Computed values

RPBE//rev-vdW-DF2 gives the reaction Si2Cl6* → 2 SiCl3* on Ni-terminated δ-Ni2Si(100) (axes b < a < c) precovered with 3.8 CO per nm² (1.05 nm² cell) (remark: the layer rearranges into a higher form than its reference, and a lower one may exist; DFT didn't follow the whole path) an energy of the transition state relative to the gas-phase reactant of 3.03 eV.
rev-vdW-DF2 gives the reaction Rh(MeCp)(chd)* → Rh(cyclo[CH2CHCHCHCHCH])(MeCp)* + H* on Rh(111) precovered with 7.6 CO per nm² (1.57 nm² cell, chd: 1,3-cyclohexadiene) (remark: this method missed its lab check on clean surfaces' barriers; the barrier may be too high, as the path starts above the reactants' lowest state; any barrier to entering the layer is left out) an energy of the transition state relative to the gas-phase reactant of -1.28 eV.
rev-vdW-DF2 predicts that the reaction Ru(C2H5)Cp(CO)2* → RuCp(CO)2* + C2H5* on Ru(10-15) precovered with 8.9 O per nm² (1.69 nm² cell) (remark: this method missed its lab check on clean surfaces' barriers; the layer has a lower arrangement that the search missed; the program warned about an electronic state; the layer rearranges into a higher form than its reference, and a lower one may exist; the search may have missed a lower arrangement of the layer) has an energy of the transition state relative to the gas-phase reactant of -0.80 eV.
optB88-vdW//rev-vdW-DF2 predicts that the reaction Si2Cl6* → 2 SiCl3* on Co/Si-terminated CoSi(100) precovered with 0.6 iPr-dad per nm² (1.56 nm² cell, iPr-dad: 1,4-diisopropyl-1,4-diazabutadiene) (remark: the same calculation in rev-vdW-DF2 missed its lab check on clean surfaces' barriers; the saddle is mainly another motion than the bond's breaking; further bonds break past the saddle) has an energy of the transition state relative to the gas-phase reactant of -1.60 eV.